Computed values

## Ag1 Co2 Ru1 in P3m1, external pressure of 9 GPa
PET-OMat-S (machine-learned potential) results
lowest optical phonon at the zone centre (negative if imaginary): 70.67 cm⁻¹

## C2 N3 Ti5 in P$\bar{6}$m2
GGA-PBEsol results
lowest optical phonon at the zone centre (negative if imaginary): 25.83 cm⁻¹

## MgIrZn in Imma
PET-OMat-S (machine-learned potential) results
lowest optical phonon at the zone centre (negative if imaginary): 47.77 cm⁻¹

## Cd1 Cu2 Ge1 Se2 Te2 in C2
r²SCAN results
lowest optical phonon at the zone centre (negative if imaginary): 46.31 cm⁻¹

## ε1-copper germanide, +1.5% biaxial (001) strain at constant perpendicular cell length
r²SCAN results
lowest optical phonon at the zone centre (negative if imaginary): 98.77 cm⁻¹

## Ni1 Ti1 in P2$_{1}$/m
PET-OMat-S (machine-learned potential) results
lowest optical phonon at the zone centre (negative if imaginary): 147.7 cm⁻¹

## tungsten diboride in R$\bar{3}$m
r²SCAN results
lowest optical phonon at the zone centre (negative if imaginary): 139.1 cm⁻¹

## pentacopper silicide in P$\bar{6}$2m, uniaxial [11$\bar{2}$0] strain of -3%
GGA-PBEsol results
lowest optical phonon at the zone centre (negative if imaginary): 109.0 cm⁻¹